Relaxed structures from a DFT study of gaseous NbF5(SMe2); name: (dimethyl sulfide)pentafluoroniobium

They can include metastable forms and fragments. An ion may have rearranged or come apart. Learned potentials proposed many of the starting structures.

The neutral form of NbF5(SMe2) (2 C, 5 F, 6 H, 1 Nb and 1 S atoms, singlet), relaxed in ωB97X-D3(BJ):
15
pbc="F F F"
Nb -1.37 0.609 -1.2
F -2.79 1.623 -1.797
F -1.184 1.439 0.482
F -1.157 -0.495 -2.689
F 0.056 1.655 -1.819
F -2.299 -0.781 -0.353
C 0.09 -1.379 1.337
S 0.706 -0.813 -0.25
C 1.844 0.471 0.273
H -0.368 -0.545 1.884
H 0.918 -1.816 1.911
H -0.668 -2.146 1.136
H 2.659 0.017 0.854
H 2.249 0.935 -0.635
H 1.314 1.227 0.867

The cation of NbF5(SMe2) (2 C, 5 F, 6 H, 1 Nb and 1 S atoms, charge +1, doublet), relaxed in ωB97X-D3(BJ):
15
pbc="F F F"
Nb -2.073 0.665 -1.826
F -2.81 1.805 -0.613
F -0.724 0.236 -0.5
F -3.329 1.051 -3.104
F -0.698 1.236 -2.884
F -2.523 -1.105 -1.8
C 0.541 -1.37 1.808
S 1.442 -1.117 0.309
C 2.163 0.48 0.54
H -0.189 -0.554 1.92
H 1.25 -1.363 2.653
H 0.035 -2.342 1.737
H 2.849 0.436 1.401
H 2.71 0.739 -0.376
H 1.357 1.204 0.735

The anion of NbF5(SMe2) (2 C, 5 F, 6 H, 1 Nb and 1 S atoms, charge -1, doublet), relaxed in ωB97X-D3(BJ):
15
pbc="F F F"
Nb -0.868 0.928 -1.376
F -1.948 2.389 -2.05
F -2.211 -0.376 -0.939
F 0.904 1.658 -1.525
F -0.974 1.632 0.509
F -0.708 0.161 -3.196
C -0.483 -1.457 1.159
S 0.627 -1.018 -0.183
C 1.781 0.017 0.723
H -0.904 -0.537 1.587
H 0.053 -2.048 1.917
H -1.298 -2.047 0.722
H 2.311 -0.578 1.481
H 2.49 0.424 -0.008
H 1.228 0.851 1.178

The neutral form of NbF4(SMe2) (2 C, 4 F, 6 H, 1 Nb and 1 S atoms, doublet), relaxed in ωB97X-D3(BJ):
14
pbc="F F F"
Nb 0.464 0.928 1.72
F -1.365 0.563 1.329
F 1.015 2.427 0.737
F 1.221 -0.665 2.36
F 0.383 1.822 3.397
C -0.289 0.669 -1.684
S 0.845 -0.256 -0.643
C -0.065 -1.789 -0.426
H 0.13 1.678 -1.797
H -0.365 0.191 -2.67
H -1.275 0.731 -1.204
H 0.504 -2.401 0.287
H -0.139 -2.317 -1.387
H -1.063 -1.58 -0.018

The cation of NbF4(SMe2) (2 C, 4 F, 6 H, 1 Nb and 1 S atoms, charge +1, singlet), relaxed in ωB97X-D3(BJ):
14
pbc="F F F"
Nb -0.72 0.829 1.704
F -2.495 0.575 1.515
F -0.528 2.31 0.622
F -0.248 -0.861 2.274
F -0.165 1.659 3.207
C 0.337 0.752 -1.673
S 0.851 0.021 -0.113
C 0.574 -1.736 -0.363
H 0.466 1.837 -1.589
H 1.012 0.359 -2.446
H -0.705 0.498 -1.905
H 0.854 -2.25 0.565
H 1.242 -2.052 -1.176
H -0.474 -1.94 -0.622

The anion of NbF4(SMe2) (2 C, 4 F, 6 H, 1 Nb and 1 S atoms, charge -1, singlet), relaxed in ωB97X-D3(BJ):
14
pbc="F F F"
Nb 0.139 2.633 0.042
F -0.24 4.038 -1.203
F 0.173 1.242 1.374
F -0.263 1.309 -1.299
F 0.888 3.876 1.291
C -1.43 -1.452 0.199
S -0.112 -2.645 -0.082
C 1.274 -1.509 -0.247
H -2.364 -2.02 0.326
H -1.521 -0.768 -0.655
H -1.23 -0.856 1.1
H 1.108 -0.814 -1.082
H 1.406 -0.921 0.672
H 2.173 -2.113 -0.435
